Q: What does PW91 give for TaRbCs2O8 (No. 121) ((001) in-plane biaxial strain of +3%)?
A: The hole mass (harmonic mean over directions) is 5.234 m_e.

Q: What does r2SCAN meta-GGA give for ordered Zr0.75Hf0.25O2 (No. 47) (remark: doubtful)?
A: The hole mass (harmonic mean over directions) is 0.708 m_e.

Q: What does PBE+D4 give for Cd4SiS6 (No. 9)?
A: The hole mass (harmonic mean over directions) is 1.285 m_e.

Q: What does r2SCAN meta-GGA give for ScGe2SbTe5 (P3m1) (+1.5% biaxial strain in the (0001) plane)?
A: The hole mass (harmonic mean over directions) is 0.091 m_e.

Task: estimate the PBE+rVV10L result for ordered Cd0.5Zn0.5PtF6 (No. 2) ((001) in-plane biaxial strain of -1.5%) (remark: doubtful).
Answer: hole mass (harmonic mean over directions) 3.394 m_e

Q: What does DFT (PBEsol) give for AlGaInP3 (No. 25)?
A: The hole mass (harmonic mean over directions) is 0.242 m_e.

Q: What does DFT (PBE) give for HfSc2MgO6 (No. 44) (remark: doubtful)?
A: The hole mass (harmonic mean over directions) is 1.410 m_e.

Task: estimate the optB88-vdW result for InCuCl4 (No. 10) (remark: doubtful).
Answer: hole mass (harmonic mean over directions) 4.027 m_e

Task: estimate the GFN1-xTB (tight binding) result for ordered W0.5Mo0.5SSe (No. 164) (under uniaxial strain of -1% in the [1-100] direction) (remark: doubtful: it relaxed to a cell whose proportions differ from the given one's by over 8%).
Answer: hole mass (harmonic mean over directions) 0.949 m_e, energy relative to the unstrained cell 0.919 meV/atom and uniaxial stress, positive in tension -1.626 GPa

Task: estimate the DFT (PBEsol) result for ordered GaP0.5As0.5 (No. 31) ((001) in-plane biaxial strain of -1%).
Answer: hole mass (harmonic mean over directions) 0.152 m_e, energy relative to the unstrained cell 1.760 meV/atom and mean in-plane stress, positive in tension -1.328 GPa

Task: estimate the PBEsol+U result for PbZrO3 (I4/m) (on the lattice of PbTiO3).
Answer: hole mass (harmonic mean over directions) 1.184 m_e

Task: estimate the r2SCAN meta-GGA result for ScAlO3 (scandium aluminate) (No. 74).
Answer: hole mass (harmonic mean over directions) 1.312 m_e

Q: What does r2SCAN+D4 give for cubic lanthanum aluminum oxide ((001) in-plane biaxial strain of +0.8%) (remark: doubtful)?
A: The hole mass (harmonic mean over directions) is 0.910 m_e.

Q: What does DFT (PBE) give for CrNbO4 (chromium niobate) (No. 63) (remark: doubtful)?
A: The hole mass (harmonic mean over directions) is 2.383 m_e.

Q: What does GLLB-SC give for BN (boron nitride) (No. 187) ((0001) in-plane biaxial strain of -1.5%) (remark: doubtful)?
A: The hole mass (harmonic mean over directions) is 1.265 m_e.

Task: estimate the PBE+D4 result for bütschliite CaK2C2O6 ((0001) in-plane biaxial strain of +1.5%).
Answer: hole mass (harmonic mean over directions) 2.395 m_e

Task: estimate the optB88-vdW result for ordered W0.5Mo0.5S0.25Se1.75 (No. 156) (biaxially strained by -2.4% in the (0001) plane, cell otherwise fixed).
Answer: hole mass (harmonic mean over directions) 1.275 m_e

Task: estimate the DFT-LDA result for AlYSc2O6 (No. 187) (at 16 GPa) (remark: doubtful).
Answer: hole mass (harmonic mean over directions) 1.992 m_e

Task: estimate the GLLB-SC result for Sc2InGaO6 (R3) (remark: doubtful).
Answer: hole mass (harmonic mean over directions) 2.547 m_e

Task: estimate the DFT (PBEsol) result for SnSi5C6 (No. 156).
Answer: hole mass (harmonic mean over directions) 0.608 m_e

Q: What does DFT (PBE) give for ordered Ge1.5Sn1.5N4 (No. 174) (remark: doubtful)?
A: The hole mass (harmonic mean over directions) is 1.903 m_e.

Task: estimate the DFT (PBEsol) result for ordered PbMgS1.5Se0.5 (No. 156).
Answer: hole mass (harmonic mean over directions) 1.142 m_e

Q: What does DFT-LDA give for SnPbO2 (No. 99)?
A: The hole mass (harmonic mean over directions) is 1.979 m_e.

Q: What does DFT (PBEsol) give for ordered Ba0.5Sr0.5ZrO3 (No. 123) (+1.6% strain along [100], no Poisson relaxation) (remark: doubtful)?
A: The hole mass (harmonic mean over directions) is 1.251 m_e.

Q: What does PBE+D3(BJ) give for Sn5MgO6 (No. 99) ((001) in-plane biaxial strain of +0.75%)?
A: The hole mass (harmonic mean over directions) is 1.491 m_e, the energy relative to the unstrained cell is 0.897 meV/atom and the mean in-plane stress, positive in tension is 1.229 GPa.

Q: What does DFT-LDA give for alpha-silicon nitride (No. 159) ((0001) in-plane biaxial strain of +1.6%)?
A: The hole mass (harmonic mean over directions) is 1.287 m_e, the energy relative to the unstrained cell is 7.835 meV/atom and the mean in-plane stress, positive in tension is 7.639 GPa.

Task: estimate the GLLB-SC result for vacancy-ordered double perovskite caesium hexachloroplatinate ((001) in-plane biaxial strain of +0.75%) (remark: doubtful).
Answer: hole mass (harmonic mean over directions) 4.327 m_e

Task: estimate the DFT (PBEsol) result for a two-dimensional (2D) nanosheet of ordered ZrS1.25Se0.75 (+1.6% in-plane biaxial strain).
Answer: hole mass (harmonic mean over directions) 0.217 m_e, energy relative to the unstrained cell 5.149 meV/atom and mean in-plane stress, positive in tension 1.328 N/m

Task: estimate the DFT (PBE) result for CdHgZn2S4 (P3m1) (-1% biaxial strain in the (0001) plane).
Answer: hole mass (harmonic mean over directions) 0.312 m_e, energy relative to the unstrained cell 1.668 meV/atom and mean in-plane stress, positive in tension -1.027 GPa

Q: What does DFT (PBE) give for CuLiCl2 (No. 123) (remark: doubtful)?
A: The hole mass (harmonic mean over directions) is 0.892 m_e.

Q: What does DFT (PBE) give for C5HfN8 (No. 82)?
A: The hole mass (harmonic mean over directions) is 2.985 m_e.

Q: What does DFT (PBEsol) give for Mg6S5Te (No. 156)?
A: The hole mass (harmonic mean over directions) is 0.437 m_e, the shear modulus (Hill average) is 16.01 GPa, the Young's modulus (Hill average) is 43.65 GPa, the elastic constant C11 is 77.99 GPa and the elastic constant C12 is 45.31 GPa.